First-principles data

1. Ba3As2Sb [#189], -3.6% (10-10) biaxial strain: GGA-PBEsol V/N 36.0 Å³ per atom